According to PBEsol, Mg$_6$AgSn [P4/mmm, no. 123] (lattice fixed to that of Mg$_6$InSn) has a density of states within about 0.2 eV of the Fermi energy of 0.371 states/eV per atom.